| compound | space group | theory | result |
|---|---|---|---|
| ordered ZnSe₀.₅Te₀.₅ | I4̄2d | PBEsol | elastic tensor component C13 46.02 GPa; elastic tensor component C33 79.15 GPa; elastic tensor component C44 35.91 GPa; Voigt-Reuss-Hill Poisson ratio ν_VRH 0.300; longitudinal sound speed in the polycrystalline material 4.055 km s⁻¹; polycrystalline shear wave velocity 2.167 km s⁻¹ |
| ordered Mg₀.₂Zn₀.₈Se | I4̄ | PBEsol | elastic tensor component C13 50.83 GPa; elastic tensor component C33 81.76 GPa; elastic tensor component C44 34.23 GPa; Voigt-Reuss-Hill Poisson ratio ν_VRH 0.321; longitudinal sound speed in the polycrystalline material 4.382 km s⁻¹; polycrystalline shear wave velocity 2.249 km s⁻¹ |
| TaWN | P3m1 | PBEsol | elastic tensor component C13 290.5 GPa; elastic tensor component C33 455.1 GPa; elastic tensor component C44 114.1 GPa; Voigt-Reuss-Hill Poisson ratio ν_VRH 0.354; longitudinal sound speed in the polycrystalline material 5.238 km s⁻¹; polycrystalline shear wave velocity 2.491 km s⁻¹ |
| Mn2Ga3 | P4/m | PBEsol | elastic tensor component C13 91.57 GPa; elastic tensor component C33 182.1 GPa; elastic tensor component C44 74.46 GPa; largest local magnetic moment (spin contribution) 2.465 μ_B; Voigt-Reuss-Hill Poisson ratio ν_VRH 0.292; longitudinal sound speed in the polycrystalline material 5.151 km s⁻¹ |
| TaSnSe₂ | P6̄m2 | PBEsol | elastic tensor component C13 27.10 GPa; elastic tensor component C33 172.9 GPa; elastic tensor component C44 5.35 GPa; Voigt-Reuss-Hill Poisson ratio ν_VRH 0.345 |
| Lu₂O₂Se | P6₃/mmc | PBEsol | elastic tensor component C13 78.27 GPa; elastic tensor component C33 227.1 GPa; elastic tensor component C44 78.68 GPa; Voigt-Reuss-Hill Poisson ratio ν_VRH 0.273; longitudinal sound speed in the polycrystalline material 4.768 km s⁻¹; polycrystalline shear wave velocity 2.664 km s⁻¹ |
| Ru₅Co₇ | P3m1 | PBEsol | elastic tensor component C13 149.7 GPa; elastic tensor component C33 489.9 GPa; elastic tensor component C44 120.0 GPa; largest local magnetic moment (spin contribution) 1.681 μ_B; Voigt-Reuss-Hill Poisson ratio ν_VRH 0.281 |
| ordered LiBr₀.₅I₀.₅ | I4̄2d | PBEsol | elastic tensor component C13 16.47 GPa; elastic tensor component C33 22.81 GPa; elastic tensor component C44 8.08 GPa; Voigt-Reuss-Hill Poisson ratio ν_VRH 0.367; longitudinal sound speed in the polycrystalline material 2.796 km s⁻¹; polycrystalline shear wave velocity 1.282 km s⁻¹ |
| Sc₂ZrPd | P4/mmm | PBEsol | elastic tensor component C13 69.97 GPa; elastic tensor component C33 114.6 GPa; elastic tensor component C44 53.89 GPa; Voigt-Reuss-Hill Poisson ratio ν_VRH 0.299; longitudinal sound speed in the polycrystalline material 4.992 km s⁻¹; polycrystalline shear wave velocity 2.675 km s⁻¹ |
| SnHgSe₂ | R3m | LDA | elastic tensor component C13 8.43 GPa; elastic tensor component C33 51.21 GPa; elastic tensor component C44 11.15 GPa; Voigt-Reuss-Hill Poisson ratio ν_VRH 0.234 |
| MnCo₅Zn₂ | I4/mmm | r2SCAN | elastic tensor component C13 135.1 GPa; elastic tensor component C33 193.9 GPa; elastic tensor component C44 134.1 GPa; largest local magnetic moment (spin contribution) 3.153 μ_B; Voigt-Reuss-Hill Poisson ratio ν_VRH 0.277; longitudinal sound speed in the polycrystalline material 5.614 km s⁻¹ |
| Mn₂Co₃Ge | P3̄m1 | PBEsol | elastic tensor component C13 126.8 GPa; elastic tensor component C33 428.2 GPa; elastic tensor component C44 94.03 GPa; largest local magnetic moment (spin contribution) 2.908 μ_B; Voigt-Reuss-Hill Poisson ratio ν_VRH 0.295; longitudinal sound speed in the polycrystalline material 6.483 km s⁻¹ |
| AgCuZn₂ | I4̄m2 | PBEsol | elastic tensor component C13 95.72 GPa; elastic tensor component C33 162.1 GPa; elastic tensor component C44 56.67 GPa; Voigt-Reuss-Hill Poisson ratio ν_VRH 0.398 |
| CsIBr₂ | R3̄m | PBEsol | elastic tensor component C13 3.95 GPa; elastic tensor component C33 23.47 GPa; elastic tensor component C44 4.77 GPa; Voigt-Reuss-Hill Poisson ratio ν_VRH 0.284; longitudinal sound speed in the polycrystalline material 1.964 km s⁻¹; polycrystalline shear wave velocity 1.079 km s⁻¹ |
| Sc₂MoMn | P4mm | PBEsol | elastic tensor component C13 63.72 GPa; elastic tensor component C33 119.5 GPa; elastic tensor component C44 47.62 GPa; Voigt-Reuss-Hill Poisson ratio ν_VRH 0.284; longitudinal sound speed in the polycrystalline material 5.404 km s⁻¹; polycrystalline shear wave velocity 2.968 km s⁻¹ |
| CaCuAs | P6̄m2 | PBEsol | elastic tensor component C13 25.93 GPa; elastic tensor component C33 105.3 GPa; elastic tensor component C44 31.49 GPa; Voigt-Reuss-Hill Poisson ratio ν_VRH 0.250; longitudinal sound speed in the polycrystalline material 5.059 km s⁻¹; polycrystalline shear wave velocity 2.920 km s⁻¹ |